GaAlB₃N₅ (space group R3m), +0.75% biaxial strain in the (0001) plane by SevenNet-l3i5 (machine-learned potential) => atomic volume 8.0 Å^3/atom